First-principles data

Compound & Space group & Method & Remark & Softest optical mode frequency at q = 0 (negative if unstable) [1/cm] \\
\hline
tetragonal NiCo$_{2}$RuSi$_{8}$ & P4/mmm & GFN1-xTB (tight binding) & doubtful: it relaxed to a cell whose proportions differ from the given one's by over 8% & 26.66 \\